Computed values

Within LDA, Cd2Ni3Co3C2 [P4mm] ((110)-plane biaxial strain: +1%) (remark: doubtful) is found to have a volume of 10.8 Å³ per atom.
Cd3SeTe2 [P3m1] (P3m1 order with 17% unlike pairs) was studied in bond-order (force field), where its volume equals 31.8 Å³ per atom.
GaBNP [P3m1] was studied in PET-MAD-S 1.6+D3(BJ) (machine-learned potential), where its volume equals 11.6 Å³ per atom.
Within GFN1-xTB (tight binding), Al2InP3 [P3m1] is found to have a volume of 23.1 Å³ per atom.